Computed values

Compound; Method; Remark; Result
scheelite CaWO4 (001)/cubic Si (100) interface; r²SCAN+rVV10; -; "ideal work of separation 0.995 J/m^2; minimum atom–atom distance between film and substrate 1.77 Å; interface dipole -1.64 eV"
cubic BeS (110) contacted by tetragonal Nb4O5 (100); r²SCAN+rVV10 with HSE06 band edges; this method failed a lab check: a barrier's change between two metals on one substrate; "φBn 2.41 eV; φBp 1.67 eV"